Computed values

## orthorhombic Ta2VC3 (#71)
r2SCAN meta-GGA results
enthalpy of formation: -0.65 eV/atom

## orthorhombic B2NAs (#44)
rVV10 results
enthalpy of formation: 0.34 eV/atom

## rhombohedral Fe4PbSi3 (#146)
revTPSS results
remark: doubtful: it includes the strain energy of another functional's geometry
enthalpy of formation: -0.10 eV/atom

## orthorhombic Hf2SnSiO8 (#44)
DFT (PBE) results
enthalpy of formation: -2.75 eV/atom

## LaSnRuTiO6 (F-43m)
DFT (PBE) results
enthalpy of formation: -2.15 eV/atom

## orthorhombic ZnVO3 (#63)
DFT (PBEsol) results
enthalpy of formation: -2.03 eV/atom

## orthorhombic GaB2N2P (#38)
DFT-LDA results
remark: doubtful: it includes the strain energy of another functional's geometry
enthalpy of formation: -0.38 eV/atom

## tetragonal Li2SrTa2Te7 (#139)
PET-MAD-S 1.6 (machine-learned potential) results
enthalpy of formation: -0.57 eV/atom

## tetragonal TaCo2Al (#123)
WC results
remark: doubtful: it includes the strain energy of another functional's geometry
enthalpy of formation: -0.40 eV/atom

## Fe2Ni (I4/mmm)
DFT (PBE) results
enthalpy of formation: -0.01 eV/atom

## In3GaS4 (P3m1)
DFT-LDA results
remark: doubtful: it includes the strain energy of another functional's geometry
enthalpy of formation: -0.64 eV/atom

## orthorhombic AgCr2Ga3O8 (#53)
PBE+U results
enthalpy of formation: -1.80 eV/atom